Simulation summary

the Bethe-Salpeter equation (on r2SCAN's bands) run on ScBr₃ (R3̄, #148), gap: HSE06 finished: binding energy of the lowest singlet exciton by the Bethe-Salpeter equation = 1.115 eV, height of the first bright exciton above the lowest singlet = 155 meV, total oscillator strength of the first bright exciton = 4.39 per nm³, best-polarised oscillator strength of the first bright exciton = 6.6 per nm³, height of the lowest singlet exciton above the lowest triplet = 33.1 meV
the Bethe-Salpeter equation (on r2SCAN's bands) run on InSnCl₃ (Cmcm, #63) finished: binding energy of the lowest singlet exciton by the Bethe-Salpeter equation = 0.201 eV, separation of the lowest singlet from the first that isn't dark = 0.000 meV
the Bethe-Salpeter equation (on r2SCAN's bands) run on GaAlCl₄ (I4̄2m, #121) finished: binding energy of the lowest singlet exciton by the Bethe-Salpeter equation = 0.956 eV, height of the first bright exciton above the lowest singlet = 0.000 meV, total oscillator strength of the first bright exciton = 7.46 per nm³, best-polarised oscillator strength of the first bright exciton = 11.2 per nm³, height of the lowest singlet exciton above the lowest triplet = 1162.5 meV
the Bethe-Salpeter equation (on r2SCAN's bands) run on KNaO (P4/nmm, #129) finished: binding energy of the lowest singlet exciton by the Bethe-Salpeter equation = 0.650 eV, height of the first bright exciton above the lowest singlet = 0.000 meV, separation of the lowest singlet from the first that isn't dark = 0.000 meV, total oscillator strength of the first bright exciton = 2.50 per nm³, best-polarised oscillator strength of the first bright exciton = 3.7 per nm³, height of the lowest singlet exciton above the lowest triplet = 111.3 meV
the Bethe-Salpeter equation (on r2SCAN's bands) run on K₂Al₂As₂O₇ (R3̄m, #166), gap: G0W0 finished: binding energy of the lowest singlet exciton by the Bethe-Salpeter equation = 1.611 eV, height of the first bright exciton above the lowest singlet = 0.000 meV, separation of the lowest singlet from the first that isn't dark = 0.000 meV, total oscillator strength of the first bright exciton = 4.17 per nm³, best-polarised oscillator strength of the first bright exciton = 6.3 per nm³, height of the lowest singlet exciton above the lowest triplet = 1092.8 meV
the Bethe-Salpeter equation (on r2SCAN's bands) run on RbNaHF (P4/nmm, #129) finished: binding energy of the lowest singlet exciton by the Bethe-Salpeter equation = 1.415 eV, height of the first bright exciton above the lowest singlet = 0.000 meV, total oscillator strength of the first bright exciton = 5.78 per nm³, best-polarised oscillator strength of the first bright exciton = 8.7 per nm³, height of the lowest singlet exciton above the lowest triplet = 516.6 meV
the Bethe-Salpeter equation (on r2SCAN's bands) run on Cs₃BeI₅ (I4/mcm, #140) finished: binding energy of the lowest singlet exciton by the Bethe-Salpeter equation = 0.818 eV, height of the first bright exciton above the lowest singlet = 112 meV, separation of the lowest singlet from the first that isn't dark = 112 meV, total oscillator strength of the first bright exciton = 0.14 per nm³, best-polarised oscillator strength of the first bright exciton = 0.2 per nm³, height of the lowest singlet exciton above the lowest triplet = 315.8 meV
the Bethe-Salpeter equation (on r2SCAN's bands) run on CdAlCl₄ (P1̄, #2) finished: binding energy of the lowest singlet exciton by the Bethe-Salpeter equation = 1.004 eV, height of the first bright exciton above the lowest singlet = 0.000 meV, separation of the lowest singlet from the first that isn't dark = 0.000 meV, total oscillator strength of the first bright exciton = 2.47 per nm³, best-polarised oscillator strength of the first bright exciton = 7.4 per nm³, height of the lowest singlet exciton above the lowest triplet = 1220.8 meV
the Bethe-Salpeter equation (on r2SCAN's bands) run on Ge(SeO₃)₂ (Pa3̄, #205) finished: binding energy of the lowest singlet exciton by the Bethe-Salpeter equation = 0.867 eV, separation of the lowest singlet from the first that isn't dark = 0.000 meV, height of the lowest singlet exciton above the lowest triplet = 878.6 meV
the Bethe-Salpeter equation (on r2SCAN's bands) run on Na3HSe (Pm-3m) finished: binding energy of the lowest singlet exciton by the Bethe-Salpeter equation = 0.526 eV, height of the first bright exciton above the lowest singlet = 0.000 meV, total oscillator strength of the first bright exciton = 14.86 per nm³, best-polarised oscillator strength of the first bright exciton = 14.9 per nm³
the Bethe-Salpeter equation (on r2SCAN's bands) run on Hg₂(OH)Cl (Cm, #8) finished: binding energy of the lowest singlet exciton by the Bethe-Salpeter equation = 0.317 eV, height of the first bright exciton above the lowest singlet = 0.000 meV, total oscillator strength of the first bright exciton = 2.07 per nm³, height of the lowest singlet exciton above the lowest triplet = 188.6 meV
the Bethe-Salpeter equation (on r2SCAN's bands) run on Ba₃TiGe₂O₉ (C2/c, #15), gap: G0W0 finished: binding energy of the lowest singlet exciton by the Bethe-Salpeter equation = 2.181 eV, height of the first bright exciton above the lowest singlet = 1299 meV, separation of the lowest singlet from the first that isn't dark = 0.000 meV, height of the lowest singlet exciton above the lowest triplet = 138.1 meV